gaseous AlH2Me, name: dihydrido(methyl)aluminium by binary-encounter-Bethe (BEB) theory on Hartree-Fock orbitals with an ωB97M-V threshold (remark: not checked against measurements) → electron-impact ionisation rate coefficient for Maxwellian electrons at kT = 2 eV 1.8e-16 m³/s, electron-impact ionisation rate coefficient for Maxwellian electrons at kT = 3 eV 1.6e-15 m³/s, electron-impact ionisation rate coefficient for Maxwellian electrons at kT = 5 eV 1.1e-14 m³/s, electron-impact ionisation rate coefficient for Maxwellian electrons at kT = 10 eV 5.5e-14 m³/s
molecule of C5H9NO2 in an aqueous environment, singlet, protonated at amine N; ligand, in any protonation state: L-prolinate by B3LYP-D4/C-PCM with 12 explicit outer waters → avg. no. of H-bonds donated to outer H₂O 1, avg. no. of H-bonds accepted from outer H₂O 4
titanium disilicide [Fddd], Cl bound to the Si vacancy, Cl coordinated by 5 Ti and 9 Si by DFT (r2SCAN) → lowest of the three local vibrational mode energies of Cl (host atoms fixed) 28 meV, energy quantum of the second-highest of the three localised chlorine vibrations with the host held fixed 29 meV, highest of the three localised-mode energies of chlorine (frozen host) 31 meV
Si0.5Ge0.5(100) with Si–OH and Ge–H on every dimer, alternating sides along the dimer row, In atom (in C2H6In; bonded to 2 C, and to O and Ge of the surface) of reacted InMe3 (split into C2H6In (on Ge and O) and CH3 (on Si)), adsorbed at a surface density of 0.82 × 10¹⁴ per cm² by HSE06 ΔSCF on r²SCAN+rVV10 geometries (remark: not checked against measurements; one random arrangement of the alloy; other products may be lower) → ΔCEBE(In 3d5/2) relative to In bonded to 3 C in gas-phase InMe3 -1.65 eV
gas-phase reaction SbCl2(SMe) → SbCl2 + SMe by a collision-limit estimate on PBE0-D3(BJ) (remark: not checked against measurements) → common logarithm of an upper bound on the high-pressure-limit rate constant in s⁻¹ at 200 °C -8.4, common logarithm of an upper bound on the high-pressure-limit rate constant in s⁻¹ at 300 °C -3.7, common logarithm of an upper bound on the high-pressure-limit rate constant in s⁻¹ at 400 °C -0.4
gas-phase dissociative electron attachment e⁻ + guan → CH3CHNC(N(CH3)2)NCH(CH3)2⁻ + CH3, parent molecule: the neutral radical of the N,N'-diisopropyl-2-dimethylamidoguanidinato ligand by PBE0-D3(BJ)//ωB97X-D3(BJ) (remark: not checked against measurements) → thermochemical reaction threshold ΔE(0 K) 1.00 eV
α-cristobalite SiO2(101) with a surface F concentration of 4.9 × 10¹⁴ atoms/cm², etch step (*O)SiF3 + HCl(g) → *OH + SiClF3(g) (HCl breaking the last Si-O back bond; once the site has reacted with 2 HF), lateral cell size: 1.63 nm² by transition-state theory on r²SCAN+rVV10 (remark: this method missed its lab check on barriers) → log₁₀ of the barrier-crossing rate (s⁻¹ per free site) from the gas phase at 25 °C and 1 Torr -16.6, log₁₀ of the barrier-crossing rate (s⁻¹ per free site) from the gas phase at 250 °C and 1 Torr -8.8, log₁₀ of the barrier-crossing rate (s⁻¹ per free site) from the gas phase at 600 °C and 1 Torr -4.5, log₁₀ of the surface reaction rate constant k (s⁻¹) from the adsorbed state at 25 °C -11.4, log₁₀ of the surface reaction rate constant k (s⁻¹) from the adsorbed state at 250 °C -1.8, log₁₀ of the surface reaction rate constant k (s⁻¹) from the adsorbed state at 600 °C 3.3
the reaction Pt(acac)2(g) + 3 SiH2Cl2(g) → PtSi(s) + 2 CH3C(O)CHCCH2(g) + 2 SiCl2(g) + H2(g) + 2 HCl(g) + 2 H2O(g), acac: acetylacetonate by CCSD(T) with measured sublimation enthalpies and rev-vdW-DF2's formation energy of the solid → enthalpy of reaction at 298 K 4.74 eV
amorphous InGaZnO4 with a low mass density of 5.53 g cm⁻³, interstitial H (charge 0; as H on metal; nearest metals Zn at 1.7 Å, Zn at 1.8 Å, Ga at 3.1 Å, Zn at 3.4 Å and Ga at 3.6 Å) by LAK on r²SCAN geometries (remark: not checked against measurements; a learned potential made the glass; the structure isn't a minimum in HSE06; this form is never the stable one in HSE06) → second-moment width √M2 of the full In, Ga and H ESR hyperfine envelope 10.2 mT, residual In, Ga and H hyperfine-induced ESR width without the dominant nucleus (SD of the full spectrum about its centre) 2.9 mT, spin-density participation ratio normalised to a cell of about 170 atoms 0.038
amorphous In-Ga-Zn oxide (In:Ga:Zn = 3:1:2), Ga atom (neighbours O at 1.81, 1.85, 1.89 and 1.90 Å; nearest metal In at 3.29 Å), defect-free, quenched sample 5 by r²SCAN ΔSCF (remark: not checked against measurements; a learned potential made the glass) → Ga 2p binding energy relative to the average for gallium in the defect-free film -0.02 eV
CdBaGe [P6_3/mmc], at the r2SCAN equilibrium geometry by LAK + Boltzmann transport with a constant mean free path (remark: not checked against measurements; its Fermi surface is small, so slight doping could change this greatly) → three-axis-averaged transverse orbital Δρ/ρ(0) at Bℓ = 100 T nm (ℓ the mean free path) 3.2 %, three-axis-averaged transverse orbital Δρ/ρ(0) at Bℓ = 1000 T nm (ℓ the mean free path) 190 %, ordinary (orbital) longitudinal magnetoresistance averaged over three axes at a field–mean-free-path product of 100 T nm 0.14 %, ordinary (orbital) longitudinal magnetoresistance averaged over three axes at a field–mean-free-path product of 1000 T nm 2.4 %
clean (110) surface of molybdenum, surface Mo atom (bonded to H and 10 Mo, and to C of the adsorbate; level with the adsorbate-free surface's top heavy atom) beside intact adsorbed (benzene)(1,3-cyclohexadiene)ruthenium, adsorbed at a surface density of 0.89 × 10¹⁴ per cm² by r²SCAN+rVV10 (remark: partly dissociated, with a bond stretched by over 18%) → Mo–H bond length 2.10 angstrom, shortest Mo-Mo bond distance 2.64 angstrom, max. Mo-Mo bond distance 3.17 angstrom, d(Mo–C_ads) 2.33 angstrom
gaseous W(C2H4)(CO)4⁻, doublet, anion of: tetracarbonyl(ethylene)tungsten by ωB97X-D3(BJ) → Hirshfeld charge on W 0.02 e, Hirshfeld partial charge on the coordinated ethylene -0.26 e, lowest CO ligand charge (Hirshfeld) -0.23 e, Hirshfeld charge of the most positive CO ligand -0.16 e, Hirshfeld spin on W 0.35, Hirshfeld spin population on the ethylene ligand 0.17
gaseous FeI2(CO)⁺, rearranged, cation of: carbonyldiiodoiron by ωB97M-V//ωB97X-D3(BJ) (remark: spin-contaminated) → multiplicity of the most stable spin state 4
the reaction CHNH* → CH* + NH* on Co(0001) by harmonic transition-state theory on optB88-vdW//rev-vdW-DF2 (remark: the same calculation in rev-vdW-DF2 missed its lab check on barriers; the saddle has no imaginary mode on a rigid slab) → log10 of the forward rate coefficient in s⁻¹ at 200 °C 5.0, log10 of the forward rate coefficient in s⁻¹ at 300 °C 6.4, log10 of the forward rate coefficient in s⁻¹ at 400 °C 7.4, log10 of the reverse rate constant in s⁻¹ at 300 °C, per site at unit coverages 1.8
am-HfO2 with a surface OH concentration of 6.7 per nm², surface O atom (bonded to H and Hf, and to Hf of the adsorbate; level with the adsorbate-free surface's top heavy atom; one of 2 alike) beside reacted Hf(NMe2)4 (turned into C8H25HfN4 (with H from the slab, on Hf and O)), adsorbed at a surface density of 0.84 × 10¹⁴ per cm² by r²SCAN+rVV10 (remark: one small patch, and a learned potential made the glass; other products may be lower) → O–H bond length 0.97 angstrom, O–Hf bond length 2.16 angstrom, d(O–Hf_ads) 2.17 angstrom
third intermediate in the aqueous cleavage of the Si-N bond of Si(OH)-NH at a corner of the cage Si4(NH)6, whose other corners bear H (a cluster model of silicon nitride) by water (helped by H3PO4), 3 further explicit waters, etchant at 1 mol/L, associative path; at this point: adduct by ωB97M-V/SMD//B3LYP-D4 → WBI of the Si–N bond to the leaving group 0.43, IAO net charge q(Si) of the central atom 1.73 e, charge of the departing N atom in the intrinsic atomic orbital basis -0.94 e
CH4 adsorbed on bare NiAl(110), coverage 1.08 per nm², intact by vdW-DF2 (remark: the same calculation in r2SCAN+rVV10 missed its lab check) → E_ads (negative for stable adsorption) -0.12 eV
Si at the Rh/β-Si3N4 coincidence phase boundary, (111) plane of Rh against (0001) plane of β-Si3N4, A = 1.56 nm² per solute, coincidence lattice of 25:3 surface meshes, azimuthal rotation 30°, Si3N4 strained by 2% and 2% by DFT (r2SCAN) (remark: this method missed its lab check; an idealized interface, with no sites tried inside the Si3N4; the host has moments that may be an artifact) → free-surface minus interface segregation energy per solute atom (Rice-Wang, negative = embrittling), with the solute on the Rh fracture surface 0.27 eV, solute-induced change in work of separation, with the solute on the Rh side after fracture 0.03 J/m^2
tetragonal BaTiO3 [P4mm], Ni on Ti's site by hybrid DFT (HSE06) (remark: the perfect host is probably unstable at 0 K; this charge state isn't settled) → nearest-neighbour Ni–O distance, charge state 0 1.81 angstrom, off-center displacement of Ni (charge state 0) 0.12 angstrom, nearest-neighbour Ni–O distance, charge state -2 2.08 angstrom, off-center displacement of Ni (charge state -2) 0.09 angstrom, nearest-neighbour Ni–O distance, charge state -4 2.06 angstrom, off-center displacement of Ni (charge state -4) 0.08 angstrom
wurtzite AlN in which Be replaces 2.08% of the cations and O replaces 2.08% of the anions, cell and ions relaxed to zero stress, one Al47BeN47O SQS cell, single ferroelectric domain by r²SCAN+rVV10 (remark: not checked against measurements) → piezoelectric stress constant e33 1.52 C/m², piezoelectric stress constant e31 -0.57 C/m², piezoelectric stress constant e15 -0.30 C/m², e31,f -0.99 C/m²
gas-phase dissociative ionization e⁻ + Ti(C5Me5)(OMe)3 → Ti(OMe)3⁺ + C5Me5 + 2 e⁻ by B2GP-PLYP-D3(BJ)//ωB97X-D3(BJ) (remark: not checked against measurements) → thermochemical reaction threshold ΔE(0 K) 9.71 eV
initially unpassivated TiN(100) with bromine adsorbed to an areal density of 5.6 atoms/nm², removal of one surface atom as TiBr(g), in-plane supercell area: 0.71 nm2 by rev-vdW-DF2//r²SCAN+rVV10 (remark: not checked against measurements; an upper bound) → energy of removal at the most favourable site found, using surface ligands where any are needed 8.08 eV
monoclinic gallium oxide, V_Ga center, charge -2, spin 1/2, on the Ga site with 4 O at a mean 1.84 Å, about Cs symmetry, nucleus: O with 2 Ga at 1.98 Å, with the most spin by hybrid DFT (HSE06) (remark: the state is in doubt) → Fermi contact hyperfine coupling a_iso of ¹⁷O -46.3 MHz, anisotropic ¹⁷O hyperfine coupling constant b (A∥ = a + 2b) -135 MHz, ¹⁷O quadrupolar coupling constant CQ -14.7 MHz, asymmetry parameter η 0.30, ∫(ρ↑ − ρ↓) dV over the atom's Voronoi cell 0.933 electrons, atomic s spin population ρs (PAW sphere) 0.013 electrons